IGZO(11$\bar{2}$0) surface [R3m], 8.2 Å film
functional: HSE06+D3(BJ)
electron affinity χ: 4.08 eV

WZrGe$_{2}$Si$_{2}$(010) surface [Amm2], 7.1 Å film
functional: DFT (PBE)
E$_{vac}$ − E$_{F}$: 3.99 eV

Pb2SSe [R-3m], (11-20) surface, 8.5 Å film
functional: DFT (PBE)
electron affinity χ: 3.29 eV

TaPtS3Se [Pm], sheet, 2 layers
functional: PBE+D3(BJ)
cleavage energy E$_{cl}$: 0.53 J/m^2

Al4PAs2Sb [R3m], (11-20) surface, 4.1 Å film
functional: revTPSS
calculated VBM–CBM gap: 1.98 eV

InGaPAs [Pmm2], neutral As vacancy, 32-atom cell, from the pure elements
functional: r²SCAN+D3(BJ)-ATM
remark: doubtful: it includes the strain energy of another functional's geometry
formation enthalpy: 3.00 eV

FeCo(11$\bar{2}$0) surface [R$\bar{3}$m], 7.6 Å film
functional: DFT (PBE)
magnetic moment per atom: 2.16 μB/atom

ZnHgSeTe [R3m]
functional: r2SCAN meta-GGA
volume: 29.0 A^3/atom

2H-zinc selenide
functional: HSE06+D3(BJ)
calculated VBM–CBM gap: 2.49 eV
observed: band gap 2.8 eV (wurtzite, 0 K, direct)

chromium tantalate(100) surface [Cmmm], 9.8 Å film
functional: DFT (PBE)
remark: doubtful
largest atomic spin magnetic moment: 2.467 μB

LiInAsCl [R3m]
functional: PBE+D3(BJ)
calculated largest spacing between adjacent energy levels near the Fermi level: 1.020 eV
calculated HOMO-LUMO gap: 1.020 eV

Cd5ZnSe3Te3 [Cm], neutral Se-on-Te antisite (next to 3 Cd and 1 Zn), 36-atom cell, from the pure elements
functional: DFT (PBEsol)
formation enthalpy: -0.43 eV

ordered Sn$_{0.75}$Si$_{0.25}$(110) surface [I$\bar{4}$2d], 11.2 Å film
functional: DFT (PBEsol)
average nearest-neighbor distance: 2.728 angstrom
slab thickness between the outermost nuclei: 9.367 angstrom
shortest nearest-neighbor distance: 2.688 angstrom

silicon-II
functional: WC
density of states within about 0.2 eV of the Fermi energy: 0.357 states/eV per atom
⟨v$_{F}$⟩: 12.50 10⁵ m/s

SrInAl2Sb [P3m1]
functional: LAK
density of states within about 0.4 eV of the Fermi energy: 0.247 states/eV per atom

NbTiBa$_{2}$O$_{6}$ [P4/mmm], neutral interstitial titanium, 30-atom cell
functional: DFT (PBE)
density of states within about 0.4 eV of the Fermi energy: 0.322 states/eV per atom